Computed values

compound  case  method  remark  result
InGaZnO4 (amorphous, quench rate = 270 K/ps)  In atom (bonded to 5 O; 3.19 Å from the defect) at interstitial H (charge -1; as H on metal; nearest metals Zn at 1.6 Å, In at 1.8 Å, Ga at 2.5 Å, Zn at 3.0 Å and In at 3.2 Å)  HSE06 on r2SCAN geometries  such values missed their lab check, which had only other elements; a learned potential made the glass; usually not the lowest form at this charge  C_Q (e²qQ/h) of ¹¹⁵In 284 MHz
amorphous In2O3  In atom (bonded to 5 O; 3.76 Å from the defect) at an O vacancy holding two H (charge 0; as two H on metals; the missing O was bonded to 4 In; nearest metals In at 2.0 Å, In at 2.1 Å, In at 2.9 Å, In at 3.2 Å and In at 3.6 Å)  HSE06 on r2SCAN geometries  such values missed their lab check, which had only other elements; a learned potential made the glass; the structure isn't a minimum in HSE06  C_Q (e²qQ/h) of ¹¹⁵In 244 MHz
amorphous In-Ga-Zn-O (In:Ga:Zn = 5:1:3)  In atom (neighbours O at 2.09, 2.10, 2.13 and 2.25 Å; H at 1.87 Å; nearest metal Ga at 2.99 Å; 1.87 Å from the defect) at an O vacancy holding two H (charge +2; as one H on metal and a hydroxyl; the missing O was bonded to 3 In and 1 Zn; nearest metals In at 2.1 Å, In at 2.1 Å, In at 2.6 Å, Zn at 2.7 Å and In at 3.6 Å)  HSE06 on r2SCAN geometries  such values missed their lab check, which had only other elements; a learned potential made the glass; includes a lasting rearrangement of the glass  C_Q (e²qQ/h) of ¹¹⁵In -174 MHz; quadrupolar asymmetry parameter η_Q 0.57
amorphous In-Ga-Zn-O (In:Ga:Zn = 2:2:1)  In atom (bonded to 5 O; to 6 O without the defect; 3.18 Å from the defect) at interstitial H (charge -1; as H on metal; nearest metals Ga at 1.7 Å, Zn at 1.7 Å, In at 3.0 Å, Ga at 3.0 Å and In at 3.2 Å)  DFT-r2SCAN  such values missed their lab check, which had only other elements; a learned potential made the glass; usually not the lowest form at this charge; includes a lasting rearrangement of the glass  C_Q (e²qQ/h) of ¹¹⁵In -197 MHz; quadrupolar asymmetry parameter η_Q 0.81
indium gallium oxide (amorphous, 3 In per 1 Ga)  In atom (bonded to 6 O; 3.91 Å from the defect) at an O vacancy (charge 0; the missing O was bonded to 2 In and 2 Ga; nearest metals Ga at 1.8 Å, In at 1.9 Å, Ga at 2.2 Å, In at 2.7 Å and Ga at 3.3 Å)  LAK on r2SCAN geometries  such values missed their lab check, which had only other elements; a learned potential made the glass; it may ionize in a larger cell  C_Q (e²qQ/h) of ¹¹⁵In 318 MHz
amorphous In-Ga-Zn-O (In:Ga:Zn = 4:2:3)  In atom (bonded to 5 O; 3.45 Å from the defect) at an O vacancy (charge +2; the missing O was bonded to 2 In and 1 Ga; nearest metals In at 2.3 Å, In at 2.3 Å, Ga at 2.4 Å, Zn at 2.6 Å and Zn at 3.4 Å)  HSE06 on r2SCAN geometries  such values missed their lab check, which had only other elements; a learned potential made the glass  C_Q (e²qQ/h) of ¹¹⁵In 250 MHz
amorphous In-Ga-Zn oxide (In:Ga:Zn = 1:4:1)  In atom (bonded to 5 O; to 6 O without the defect; 3.17 Å from the defect) at interstitial H (charge -1; as a hydroxyl; nearest metals Ga at 2.6 Å, In at 2.7 Å, In at 2.8 Å, In at 2.9 Å and Zn at 2.9 Å)  DFT-r2SCAN  such values missed their lab check, which had only other elements; a learned potential made the glass; metals trap two of the electrons, and in HSE06 such forms are almost never as stable as charge +1; includes a lasting rearrangement of the glass  C_Q (e²qQ/h) of ¹¹⁵In -149 MHz; quadrupolar asymmetry parameter η_Q 0.65
indium gallium oxide (amorphous, 2 In per 1 Ga)  In atom (bonded to 5 O; 3.63 Å from the defect) at interstitial H (charge +1; as a hydroxyl; nearest metals Ga at 2.4 Å, In at 2.7 Å, Ga at 2.8 Å, Ga at 3.0 Å and In at 3.2 Å)  DFT-r2SCAN  such values missed their lab check, which had only other elements; a learned potential made the glass  C_Q (e²qQ/h) of ¹¹⁵In 256 MHz; quadrupolar asymmetry parameter η_Q 0.52
amorphous In-Ga-Zn-O (In:Ga:Zn = 1:1:4)  In atom (bonded to 6 O; 3.44 Å from the defect) at interstitial H (charge +1; as a hydroxyl; nearest metals Zn at 2.4 Å, Zn at 2.4 Å, Zn at 2.5 Å, Zn at 2.7 Å and Zn at 2.8 Å)  LAK on r2SCAN geometries  such values missed their lab check, which had only other elements; a learned potential made the glass  C_Q (e²qQ/h) of ¹¹⁵In 153 MHz
amorphous In-Ga-Zn-O (In:Ga:Zn = 5:1:6)  In atom (bonded to 6 O; 2.60 Å from the defect) at interstitial H (charge +1; as a hydroxyl; nearest metals Zn at 2.5 Å, Zn at 2.6 Å, In at 2.6 Å, In at 2.6 Å and In at 2.8 Å)  LAK on r2SCAN geometries  such values missed their lab check, which had only other elements; a learned potential made the glass; the sign means little, as η is near 1  C_Q (e²qQ/h) of ¹¹⁵In 152 MHz
amorphous In-Ga-Zn-O (In:Ga:Zn = 2:1:1)  In atom (bonded to 5 O; 3.85 Å from the defect) at an O vacancy (charge 0; the missing O was bonded to 3 In and 1 Zn; nearest metals Zn at 1.7 Å, In at 2.1 Å, In at 2.1 Å, In at 2.6 Å and In at 3.5 Å)  HSE06 on r2SCAN geometries  such values missed their lab check, which had only other elements; a learned potential made the glass; the sign means little, as η is near 1  C_Q (e²qQ/h) of ¹¹⁵In 180 MHz
indium zinc oxide (amorphous, 1 In per 2 Zn)  In atom (bonded to 6 O; 3.72 Å from the defect) at interstitial H (charge +1; as a hydroxyl; nearest metals Zn at 2.3 Å, In at 2.6 Å, In at 2.8 Å, In at 2.9 Å and Zn at 3.2 Å)  HSE06 on r2SCAN geometries  such values missed their lab check, which had only other elements; a learned potential made the glass  C_Q (e²qQ/h) of ¹¹⁵In 335 MHz